Simulation summary

tetragonal AlAsS4 (No. 82) by r2SCAN+rVV10 -> Al 3p orbital occupancy per atom 1.6, As 4s orbital occupancy per atom 1.4, normalized first moment of the occupied As 4s projected density of states about the VBM -12.63 eV, As 4p orbital occupancy per atom 2.7, S 3p orbital occupancy per atom 4.5, normalized first moment of the occupied S 3p projected density of states about the VBM -2.08 eV
C10H7F3N2O2 (P21) by r2SCAN+rVV10 -> C 2p orbital occupancy per atom 2.7, normalized first moment of the occupied C 2p projected density of states about the VBM -4.65 eV, H 1s orbital occupancy per atom 0.7, normalized first moment of the occupied H 1s projected density of states about the VBM -5.27 eV, O 2p orbital occupancy per atom 4.4, normalized first moment of the occupied O 2p projected density of states about the VBM -3.58 eV
orthorhombic C3H7MgNO7 (No. 19) by r2SCAN+rVV10 -> N 2p orbital occupancy per atom 3.6, normalized first moment of the occupied N 2p projected density of states about the VBM -7.36 eV, H 1s orbital occupancy per atom 0.6, normalized first moment of the occupied H 1s projected density of states about the VBM -5.91 eV, C 2p orbital occupancy per atom 1.9, normalized first moment of the occupied C 2p projected density of states about the VBM -5.63 eV
tetragonal LaPPtRh (No. 129) by r2SCAN -> La 5d orbital occupancy per atom 2.1, band center ε_5d − EF of occupied La states -3.36 eV, La 4f orbital occupancy per atom 0.2, band center ε_4f − EF of occupied La states -2.50 eV, Rh 4d orbital occupancy per atom 8.1, band center ε_4d − EF of occupied Rh states -3.69 eV
monoclinic Ca3ScSe6Y2 (No. 12) by r2SCAN -> Y 4d orbital occupancy per atom 2.2, Sc 3d orbital occupancy per atom 1.9, band center ε_3d − EF of occupied Sc states -2.93 eV, Se 4p orbital occupancy per atom 5.0, band center ε_4p − EF of occupied Se states -4.83 eV
orthorhombic F2Li5PSe4 (No. 38) by r2SCAN -> P 3p orbital occupancy per atom 2.1, normalized first moment of the occupied P 3p projected density of states about the VBM -4.81 eV, Se 4p orbital occupancy per atom 4.7, normalized first moment of the occupied Se 4p projected density of states about the VBM -2.20 eV, F 2p orbital occupancy per atom 5.9, normalized first moment of the occupied F 2p projected density of states about the VBM -4.74 eV
hexagonal Ga2LaNi3 (No. 191) by r2SCAN -> La 5d orbital occupancy per atom 2.4, band center ε_5d − EF of occupied La states -2.89 eV, La 4f orbital occupancy per atom 0.2, band center ε_4f − EF of occupied La states -2.03 eV, Ni 3d orbital occupancy per atom 8.8, band center ε_3d − EF of occupied Ni states -2.10 eV
AgTeO4 (P-1) by r2SCAN -> Ag 4d orbital occupancy per atom 9.4, normalized first moment of the occupied Ag 4d projected density of states about the VBM -2.77 eV, Te 5s orbital occupancy per atom 0.7, normalized first moment of the occupied Te 5s projected density of states about the VBM -10.39 eV, Te 5p orbital occupancy per atom 1.3, normalized first moment of the occupied Te 5p projected density of states about the VBM -6.34 eV
tetragonal SiTe2Zr4 (No. 140) by r2SCAN -> Zr 4d orbital occupancy per atom 3.3, band center ε_4d − EF of occupied Zr states -1.96 eV, Si 3p orbital occupancy per atom 2.8, band center ε_3p − EF of occupied Si states -3.44 eV, Te 5s orbital occupancy per atom 1.7, band center ε_5s − EF of occupied Te states -12.51 eV
triclinic C7H10CoN2O11 (No. 2) by r2SCAN+U+rVV10 -> C 2p orbital occupancy per atom 2.4, normalized first moment of the occupied C 2p projected density of states about the VBM -5.65 eV, O 2p orbital occupancy per atom 4.7, normalized first moment of the occupied O 2p projected density of states about the VBM -4.40 eV
BaSbF7 (P21/c) by r2SCAN -> F 2p orbital occupancy per atom 5.6, normalized first moment of the occupied F 2p projected density of states about the VBM -3.35 eV
orthorhombic B4Ir5Sc2 (No. 69) by r2SCAN -> Sc 3d orbital occupancy per atom 1.7, band center ε_3d − EF of occupied Sc states -2.71 eV, Ir 5d orbital occupancy per atom 7.8, band center ε_5d − EF of occupied Ir states -4.24 eV, B 2p orbital occupancy per atom 2.6, band center ε_2p − EF of occupied B states -5.19 eV